Calculated properties

GAM gives Zr4Ir4FeCoNi2Al4 (space group No. 121) (remark: doubtful) an enthalpy of mixing ΔH_mix from the P-4m2 end members Zr2Ir2CoNiAl2 and Zr2Ir2FeNiAl2 of -1.498 meV per atom.